vacancy-ordered double perovskite TiCs2I6
functional: Boltzmann transport at a constant relaxation time (r2SCAN's bands fitted to HSE06's, with spin-orbit coupling)
conductivity effective mass m*_c at 600 K for a hole concentration of 10²¹ cm⁻³: 1.27 m₀
CRTA Seebeck coefficient α at a p-type doping level of 10²¹ cm⁻³ and 600 K: 149 μV/K
n-type PF_best/PF_worst at 600 K and the optimal doping for the best axis: 1.0
p-type PF_best/PF_worst at 600 K and the optimal doping for the best axis: 1.0
electron complexity factor at 600 K and n = 10²¹ cm⁻³: 1.1
complexity factor N_v*K* for p-type doping of 10²¹ carriers/cm³ at 600 K: 3.7

Ti3Cs4S14 (space group C2/c)
functional: Boltzmann transport at a constant relaxation time (r2SCAN's bands fitted to HSE06's, with spin-orbit coupling)
conductivity effective mass m*_c at 600 K for a hole concentration of 10²¹ cm⁻³: 3.67 m₀
CRTA Seebeck coefficient α at a p-type doping level of 10²¹ cm⁻³ and 600 K: 62 μV/K
n-type PF_best/PF_worst at 600 K and the optimal doping for the best axis: 70.7
p-type PF_best/PF_worst at 600 K and the optimal doping for the best axis: 20.3
electron complexity factor at 600 K and n = 10²¹ cm⁻³: 0.2
complexity factor N_v*K* for p-type doping of 10²¹ carriers/cm³ at 600 K: 0.2